Computed values

At the rev-vdW-DF2 level, adsorbed CH3OH on Ir(211) with preadsorbed CO at 9.1 per nm² (1.09 nm² cell) shows a minimum adsorbate–surface O–Ir distance of 2.27 angstrom, a maximum C-H bond length within the adsorbate of 1.10 angstrom, an intra-adsorbate C–O bond length of 1.45 angstrom and an intra-adsorbate O–H bond length of 0.99 angstrom.